Simulation summary

DFT (PBE) gives orthorhombic W-Ni compound W₄Ni in #69 a N(E) within ~0.4 eV of E_F of 0.576 states/eV per atom.
HSE06@PBE predicts that a neutral missing Te atom (v_Te) (site 2 of 2) in rhombohedral Cd₂SeTe in #160 (calculated in a cell of 32 atoms) has a computed max. energy gap near E_F of 0.732 eV.
LDA (VWN) gives CrMnSb2 in Pnnm a N(E) within ~0.4 eV of E_F of 0.722 states/eV per atom and a largest atomic spin magnetic moment of 2.770 Bohr magnetons.
optB88-vdW predicts that the (010) facet of monoclinic MgZn₃O₄ (magnesium zinc oxide) in #8 (8.1 Å thin film) has an electron affinity of 4.42 eV.
HSE06 hybrid DFT gives the (010) surface of Ge2STe in Cm (6.0 Å film) a computed VBM–CBM gap of 0.93 eV.
HSE06@PBE predicts that B2 caesium chloride has a computed direct band gap of 6.652 eV. When it is measured, the band gap is 8.3 eV.
DFT (PBEsol) gives the (11-20) surface of wurtzite InAs in P63mc (12.9 Å film) an average distance from each atom to its closest neighbor of 2.617 Å, a geometric slab thickness excluding atomic radii of 11.22 Å and a smallest interatomic separation of 2.594 Å.
HSE06@PBE predicts that a sheet of monoclinic BiSbSeTe₂ in #12 (number of layers: 1) has an electron affinity of 4.12 eV.
DFT (PBEsol) predicts that the (010) facet of monoclinic In₂GaAlP₄ (indium gallium aluminum phosphide) in #8 (10.0 Å thin film) has an electron affinity of 4.02 eV.
DFT (PBEsol) predicts that the (110) facet of tetragonal V₂N (divanadium nitride) in #141 (5.6 Å thin film) has a work function Φ of 3.68 eV.
DFT (PBEsol) gives the (100) surface of gamma-Nb4N3 in I4/mmm (4.4 Å film) an average distance from each atom to its closest neighbor of 2.135 Å, a geometric slab thickness excluding atomic radii of 2.579 Å and a smallest interatomic separation of 2.115 Å.
PBE+D3(BJ) gives In-site Ge (Ge_In) in orthorhombic InOBr (indium oxide bromide) in #59 (1-in-8 replacement) an a-axis lattice constant of 3.648 Å, a unit cell dimension b of 4.039 Å, a c lattice constant of 8.742 Å, a mean distance between the dopant and its 4 nearest neighbours of 2.023 Å and a volume change per atom of -0.756 %.
DFT (PBEsol) gives tetragonal Nb₄CoP (niobium cobalt phosphide) in #124 a N(E) within ~0.4 eV of E_F of 0.895 states/eV per atom.
r2SCAN meta-GGA predicts that B-site Ga (Ga_B) in AlB2-type hafnium diboride (1-in-16 replacement) has an a-axis lattice constant of 3.189 Å, a c lattice constant of 3.509 Å, a mean distance between the dopant and its 3 nearest neighbours of 1.987 Å and a volume change per atom of 4.506 %.
r2SCAN+D3(BJ) predicts that trigonal CuI (copper monoiodide) in #156 has an a-axis lattice constant of 4.097 Å, a c lattice constant of 21.54 Å, a density ρ of 6.061 g/cm³, an average distance from each atom to its closest neighbor of 2.577 Å and a mean interlayer d-spacing of 7.180 Å. When CuI (F-43m) is measured, the density is 5.62 g/cm³ (288 to 298 K).
DFT (PBEsol) predicts that Na3PSe4 in P-421c has a direction-averaged hole mass m_h (harmonic mean) of 0.728 m₀, a shear modulus (VRH average) of 7.79 GPa, a VRH Young's modulus of 21.01 GPa, a C11 of 40.59 GPa, a C12 of 14.02 GPa and a C13 of 15.33 GPa.